Crystal  Symmetry  Method  Remark  Electron band mass [mₑ]
MgZn5CdO7  Cm  PBEsol  -  0.14
LiInSeS  I212121  rev-vdW-DF2  -  0.24
Mg3ZnSe2Te2  Amm2  HISS  -  0.20
AlGaPSb  Pmc2_1, #26  PBEsol  doubtful: the gap is so narrow that the bands may be inverted  0.12